Calculated properties

According to optB88-vdW//rev-vdW-DF2, the surface dissociation step AlFI* + * → AlF* + I* on Al/Ni-terminated NiAl(110) (remark: this method puts whole depositions too far uphill) has a reaction energy E_rxn, non-interacting separate adsorbates of 0.06 eV.

According to RPBE//rev-vdW-DF2, the surface reaction Cu(CH3C(O)CHC(CH2)O)_ads → Cu_ads + CH3C(O)CHC(CH2)O_ads on Cu(111) (remark: this method puts whole depositions too far uphill) has a reaction energy E_rxn, non-interacting separate adsorbates of 0.56 eV.